Relaxed structures from a DFT study of an ordered monolayer of the thiol C6H6S (R-SH → RS* + ½ H2, R = phenyl) on bare tetragonal W2N(001), of the β-Mo2N type; 3.64 molecules per nm², 2 per cell

They can include metastable forms, forms that only their symmetry keeps from distorting, and reference structures, such as a clean host or a free molecule. Many lattices were held, and may come from another functional. Learned potentials proposed many of the starting structures, and made any amorphous part.

A slab (12 C, 10 H, 12 N, 2 S and 24 W atoms), relaxed in rev-vdW-DF2 with the first 18 atoms held:
60
Lattice="-3.0256 9.0769 0 -6.0513 0 0 0 0 30" pbc="T T F"
W -3.026 0 1
W -6.051 3.026 1
W -3.026 6.051 1
N -1.513 1.513 1.143
N -4.538 4.538 1.143
N -7.564 7.564 1.143
W 0 0 1.286
W -3.026 3.026 1.286
W -6.051 6.051 1.286
W -4.538 1.513 2.96
W -1.513 4.538 2.96
W -4.538 7.564 2.96
N -3.026 0 3.103
N -6.051 3.026 3.103
N -3.026 6.051 3.103
W -1.513 1.513 3.246
W -4.538 4.538 3.246
W -7.564 7.564 3.246
W -6.028 0.037 5.135
N -4.534 1.509 5.057
W -3.047 3.014 5.111
N -7.55 4.529 5.094
N -4.52 7.57 5.09
W -6.041 6.084 5.194
W -6.016 3.038 5.361
W -3.014 6.032 5.355
W -6.001 9.074 5.353
W -4.547 4.518 7.008
W -7.647 7.521 7.042
W -1.567 1.476 7.058
W -7.481 4.529 7.112
W -4.399 1.452 7.157
W -4.463 7.436 7.171
N -6.061 0.054 7.279
N -3.022 3.119 7.256
N -6.047 6.051 7.42
S -2.915 6.706 9.042
S -2.935 0.982 9.136
H -6.93 2.931 9.891
C -2.941 2.382 10.254
C -1.79 3.155 10.457
C -2.652 7.684 10.527
H -6.626 7.094 10.639
H -4.674 8.429 10.659
H -4.993 2.036 10.84
C -4.104 2.656 10.986
C -7.438 7.64 11.128
C -3.693 8.392 11.135
C -1.813 4.206 11.376
H -6.971 4.82 11.511
C -4.114 3.705 11.907
C -2.972 4.489 12.101
C -7.227 8.286 12.346
C -3.463 9.064 12.34
H -5.022 3.906 12.482
H -1.246 0.567 12.793
H -2.987 5.323 12.806
H -6.243 8.235 12.818
C -8.263 9.002 12.955
H -5.062 0.444 13.9

A slab (12 C, 10 H, 12 N, 2 S and 24 W atoms), relaxed in rev-vdW-DF2 with the first 18 atoms held:
60
Lattice="-3.0256 9.0769 0 -6.0513 0 0 0 0 30" pbc="T T F"
W -3.026 0 1
W -6.051 3.026 1
W -3.026 6.051 1
N -1.513 1.513 1.143
N -4.538 4.538 1.143
N -7.564 7.564 1.143
W 0 0 1.286
W -3.026 3.026 1.286
W -6.051 6.051 1.286
W -4.538 1.513 2.96
W -1.513 4.538 2.96
W -4.538 7.564 2.96
N -3.026 0 3.103
N -6.051 3.026 3.103
N -3.026 6.051 3.103
W -1.513 1.513 3.246
W -4.538 4.538 3.246
W -7.564 7.564 3.246
W -6.044 6.07 5.046
N -4.514 1.514 5.102
N -4.544 7.573 5.063
W -3.009 3.035 5.219
N -7.526 4.551 5.186
W -3.065 9.05 5.17
W -2.996 6.047 5.319
W -6.079 9.044 5.349
W -6.062 2.986 5.363
W -1.46 1.557 7.032
W -4.531 4.634 6.981
W -7.537 7.517 7.016
W -4.566 1.413 7.114
W -4.413 7.514 7.121
N -6.108 6.027 7.182
W -1.711 4.339 7.254
N -3.206 2.894 7.416
N -3.041 9.057 7.386
S -3.21 5.983 8.73
S -6.757 2.826 9.08
H -3.457 3.428 10.081
C -1.819 2.03 10.254
H -5.429 5.189 10.415
C -3.417 5.98 10.521
H -0.372 0.452 10.597
C -3.09 2.523 10.563
C -1.358 0.849 10.857
H -7.492 6.786 10.892
C -4.622 5.529 11.073
C -2.369 6.415 11.339
C -3.896 1.839 11.476
H -4.889 2.233 11.711
C -2.17 0.172 11.767
C -3.442 0.665 12.079
H -4.831 8.328 12.227
C -4.764 5.483 12.46
C -2.528 6.373 12.726
H -4.079 0.135 12.792
H -5.696 5.109 12.892
C -3.717 5.901 13.288
H -7.764 6.71 13.372
H -3.829 5.858 14.374

A slab (12 C, 10 H, 12 N, 2 S and 24 W atoms), relaxed in rev-vdW-DF2 with the first 18 atoms held:
60
Lattice="-3.0256 9.0769 0 -6.0513 0 0 0 0 30" pbc="T T F"
W -3.026 0 1
W -6.051 3.026 1
W -3.026 6.051 1
N -1.513 1.513 1.143
N -4.538 4.538 1.143
N -7.564 7.564 1.143
W 0 0 1.286
W -3.026 3.026 1.286
W -6.051 6.051 1.286
W -4.538 1.513 2.96
W -1.513 4.538 2.96
W -4.538 7.564 2.96
N -3.026 0 3.103
N -6.051 3.026 3.103
N -3.026 6.051 3.103
W -1.513 1.513 3.246
W -4.538 4.538 3.246
W -7.564 7.564 3.246
N -4.507 1.514 5.047
W -3.013 3.02 5.036
W -6.025 0.035 5.123
N -1.523 4.551 5.095
N -4.538 7.574 5.08
W -6.096 6.09 5.222
W -6.054 3.023 5.329
W -2.982 6.097 5.358
W -6.032 9.067 5.351
W -4.552 4.468 6.984
W -4.596 1.516 7.104
W -1.501 1.555 7.056
N -3.004 3.041 7.117
W -7.69 7.545 7.104
N -0.054 0.015 7.239
W -7.414 4.497 7.19
W -4.531 7.445 7.165
N -6.061 6.079 7.417
C -6.777 3.107 9.005
S -4.994 3.089 8.981
S -3.115 6.884 9.11
H -0.629 0.942 9.371
C -1.312 1.803 9.363
C -7.392 4.304 9.589
H -6.786 5.217 9.642
C -2.337 1.751 10.326
H -7.35 8.764 10.38
C -2.344 4.153 10.565
C -3.231 7.851 10.606
H -2.654 0.766 10.672
C -2.85 2.903 10.921
C -8.213 8.642 11.041
H -2.693 5.04 11.098
H -5.184 7.05 11.092
C -4.354 7.679 11.431
H -3.612 2.83 11.698
C -5.246 0.192 12.287
H -4.41 0.811 12.623
C -4.404 8.306 12.676
C -0.315 0.029 13.108
H -5.282 8.169 13.312
H -0.358 0.52 14.082

A slab (12 C, 10 H, 12 N, 2 S and 24 W atoms), relaxed in rev-vdW-DF2 with the first 18 atoms held:
60
Lattice="-3.0256 9.0769 0 -6.0513 0 0 0 0 30" pbc="T T F"
W -3.026 0 1
W -6.051 3.026 1
W -3.026 6.051 1
N -1.513 1.513 1.143
N -4.538 4.538 1.143
N -7.564 7.564 1.143
W 0 0 1.286
W -3.026 3.026 1.286
W -6.051 6.051 1.286
W -4.538 1.513 2.96
W -1.513 4.538 2.96
W -4.538 7.564 2.96
N -3.026 0 3.103
N -6.051 3.026 3.103
N -3.026 6.051 3.103
W -1.513 1.513 3.246
W -4.538 4.538 3.246
W -7.564 7.564 3.246
W -6.074 6.04 5.029
N -4.546 1.513 5.078
N -7.544 4.528 5.064
N -4.556 7.546 5.13
W -0.014 0.013 5.218
W -3.025 3.05 5.156
W -3.005 0.021 5.317
W -3.079 5.993 5.298
W -6.028 3.03 5.36
W -4.585 4.531 6.989
W -1.543 1.522 7.087
W -1.642 4.542 7.113
N -6.025 6 7.124
W -7.482 7.552 7.053
W -4.424 1.435 7.205
W -4.377 7.643 7.174
N -3.077 3.05 7.303
N -5.989 0.086 7.371
S -2.872 6.146 8.702
C -3.046 0.782 9.042
S -5.998 8.084 8.992
C -1.778 1.482 9.331
C -4.308 1.358 9.511
H -0.937 0.844 9.628
H -5.1 0.648 9.769
C -1.866 2.767 9.967
C -4.272 2.605 10.192
H -6.584 5.464 10.249
H -6.993 3.259 10.267
C -3.085 3.302 10.385
C -2.421 6.507 10.409
H -5.186 2.974 10.66
H -4.233 7.609 10.844
H -3.102 4.241 10.936
C -7.252 6.029 10.908
C -3.277 7.249 11.23
C -6.899 6.281 12.233
H -5.946 5.908 12.616
C -2.906 7.509 12.552
C -7.748 7.025 13.058
H -3.577 8.09 13.19
H -7.469 7.224 14.094
